We ran HISS on Si on Ga's site near the interface of Si3N4 on the polar faces of GaN (4.0 Å into the GaN from interface 2, the N face, (000-1), of GaN against Si3N4, at a site bonded to 4 N) (remark: one site in one model; shallow levels aren't counted) and found that its stable charge state across the GaN band gap is 1 e.